Calculations on NbW3S3Se5 in P3m1 with r2SCAN+D3(BJ) yield a lattice parameter a of 3.292 angstrom, a lattice constant c of 25.37 angstrom, a crystal density of 7.920 g/cc and an average nearest-neighbor distance of 2.494 angstrom.
With r2SCAN+D3(BJ), we obtain for TlGaSeTe in P-6m2 (biaxially strained by -4.5% in the (0001) plane) a lattice parameter a of 3.886 angstrom, a lattice constant c of 18.06 angstrom, a crystal density of 6.757 g/cc, an average nearest-neighbor distance of 2.700 angstrom, a shortest Ga–neighbor distance in the first coordination shell of 2.435 angstrom and a longest Ga–neighbour distance in the first coordination sphere of 2.498 angstrom.